| compound | space group | method | Ca-3d N(E_F) per eV per Ca atom | In-5s N(E_F) per eV per In atom | In-5p N(E_F) per eV per In atom | Ga-4s N(E_F) per eV per Ga atom | Ga-4p N(E_F) per eV per Ga atom |
|---|---|---|---|---|---|---|---|
| Ca5InGa4 | P4/mmm, #123 | r2SCAN meta-GGA | 0.30 | 0.046 | 0.50 | 0.040 | 0.49 |